First-principles data

Calculations on the oxidation of the Ge–H bond in Ge(OH)3-H by peracetic acid in aqueous solution (3 extra explicit H2O, [etchant] = 1 M, multistep oxidation pathway) with ωB97M-V/SMD//B3LYP-D4 (remark: this method missed its lab check; B3LYP-D4 and ωB97M-V disagree, so the saddle may be misplaced; probably too high, as this functional overestimates saddles with a long O-O bond; ωB97M-V's barriers for Ge and SiGe are far above those from measured etch rates) yield a gas-phase electronic part of the Gibbs energy barrier at 25 °C of 64.6 kJ/mol, a continuum solvation part of the Gibbs energy barrier at 25 °C of 11.0 kJ/mol, a zero-point part of the Gibbs energy barrier at 25 °C of 3.7 kJ/mol, a thermal enthalpy part of the Gibbs energy barrier at 25 °C of -4.1 kJ/mol and an entropic (-TΔS) part of the Gibbs energy barrier at 25 °C of 60.2 kJ/mol.